## V2WFe in Fm-3m
HSE12 results
density of states N(E) averaged over approximately EF ± 0.2 eV: 0.174 states/eV per atom
average vF: 3.801 10⁵ m/s